First-principles data

Te4As3PS2 (space group Cm, #8) by r2SCAN+D3(BJ) (remark: doubtful: it includes the strain energy of another functional's geometry) => formation energy 0.02 eV/atom